First-principles data

The (0001) surface plane of trigonal IrBa2 (P-3m1, #164) was studied in GGA-PBE, where its E_surf equals 0.1 J m⁻².